the reaction CHCCHCC* → CCHCC* + CH* on Ru(0001) was studied in rev-vdW-DF2 (remark: not checked against measurements), where its ΔrE for separately adsorbed species equals 0.07 eV.
The reaction AlMe3 → C3H8Al* + H* (by C-H scission; AlMe3 = trimethylaluminium) on bare Mo(110) (1.12 nm² cell) was studied in rev-vdW-DF2//r2SCAN+rVV10 (remark: not checked against measurements), where its energy change from isolated reactants to adsorbed products, surface annealed equals -2.76 eV.